DFT results

Compound, Space group, Case, Method, Remark, Energy of formation [eV]
Hf4IrZn3, Pmmm, "neutral Ir-on-Hf antisite (next to 8 Zn), 32-atom cell, from the pure elements", SCAN+rVV10, doubtful: it includes the strain energy of another functional's geometry, 1.1
Mn3FeNi12, Cmmm, "neutral hydrogen in an interstitial position (H_i), 32-atom supercell, elemental reference states", GGA-PBEsol, -, -0.1
ordered CuIn0.5Ga0.5O2, P-3m1, "neutral missing oxygen atom (V_O) (next to 1 Cu and 3 Ga), 32-atom supercell, elemental reference states", GGA-PBEsol, -, 4.4
Pd5CdP, P4/mmm, "neutral missing cadmium atom (V_Cd), 28-atom supercell, elemental reference states", SevenNet-0 (machine-learned potential), -, 2.2
Co5Cu3, Fmm2, "neutral missing cobalt atom (V_Co) (next to 7 Co and 5 Cu), 32-atom simulation cell, Co-rich chemical potentials", r²SCAN, -, 1.5
Mg3RhAl3Si2, P31m, "neutral boron in an interstitial position (B_i), 54-atom supercell, elemental reference states", SevenNet-l3i5 (machine-learned potential), -, 1.0
Y3Pd2In3, P31m, "neutral yttrium antisite on the indium site (Y_In), 24-atom supercell, elemental reference states", r2SCAN+rVV10+SOC, -, 0.9
Al3PAsSb, C2221, "neutral Sb vacancy, 24-atom cell, from the pure elements", GGA-PBEsol, doubtful: it relaxed to a cell whose proportions differ from the given one's by over 8%, 3.1
Al3N2P, Cm, "neutral N vacancy (site 4 of 4), 36-atom cell, from the pure elements", SOGGA, -, 4.0
CdS, R3m, "neutral missing sulfur atom (V_S) (site 3 of 3), 24-atom simulation cell, S-rich chemical potentials", r2SCAN+D3(BJ), -, 3.2
ordered PtSSe0.5Te0.5, Cm, "neutral copper in an interstitial position (Cu_i), 36-atom supercell, elemental reference states", r²SCAN, doubtful: it includes the strain energy of another functional's geometry, 1.3
V2WSi6, C222, "neutral tungsten antisite on the vanadium site (W_V), 36-atom supercell, elemental reference states", rev-vdW-DF2, doubtful: it includes the strain energy of another functional's geometry, 0.7
Mg3Y3Rh2Zn, P31m, "neutral missing magnesium atom (V_Mg), 27-atom supercell, elemental reference states", MACE-MPA-0 (machine-learned potential), -, 0.6
ordered InP0.25Sb0.75, R3m, "neutral missing antimony atom (V_Sb) (site 2 of 3), 32-atom supercell, elemental reference states", r²SCAN, -, 2.4
Zr5Pb3O, P63/mcm, "neutral missing zirconium atom (V_Zr) (17-fold site), 36-atom supercell, elemental reference states", GGA-PBEsol, -, 1.5
Co3Ni4Al7, Pm, "neutral missing aluminum atom (V_Al) (site 1 of 7), 28-atom supercell, elemental reference states", GGA-PBEsol, -, 3.0
HfZr2SnSe8, P-3m1, "neutral Sn-on-Hf antisite, 48-atom cell, from the pure elements", rVV10, -, 3.3
Cd6SSe4Te, Cm, "neutral Cd vacancy (site 5 of 6), 36-atom cell, from the pure elements", GGA-PBEsol, -, 3.1
LaYCN2O2, P3m1, "neutral O vacancy (next to 1 La and 3 Y), 28-atom cell, from the pure elements", GGA-PBEsol, -, 6.5
Sr5Pb3F, Fmmm, "neutral missing strontium atom (V_Sr) (4-fold site), 36-atom supercell, elemental reference states", r2SCAN+SOC, doubtful: it includes the strain energy of another functional's geometry, 2.2
Sr2Zn3Ga5, P-4m2, "neutral missing zinc atom (V_Zn) (4-fold site), 30-atom supercell, elemental reference states", LDA, doubtful: it includes the strain energy of another functional's geometry, 1.2
NbIrNi4, F-43m, "neutral Nb-on-Ir antisite, 24-atom cell, from the pure elements", MACE-MPA-0 (machine-learned potential), -, 0.3
TaNiTe2, Pmna, "neutral tantalum self-interstitial (Ta_i), 32-atom supercell, elemental reference states", HSE, doubtful: it includes the strain energy of another functional's geometry, 2.1
SrPtAl6, P4/mmm, "neutral missing aluminum atom (V_Al) (5-fold site), 32-atom supercell, elemental reference states", GGA-PBEsol, doubtful, 1.2